DFT results

CuAgB2Se4 [I-4]
functional: MACE-MPA-0 (machine-learned potential)
B_0: 81 GPa

Al4Pt4Ba [I4/m]
functional: DFT (PBEsol)
B_0: 114 GPa

Cu4AgPt2 [R3m]
functional: PET-MAD-S 1.6 (machine-learned potential)
B_0: 160 GPa

Al2Zn3Cu4 [P-3m1]
functional: PET-OMat-S (machine-learned potential)
B_0: 113 GPa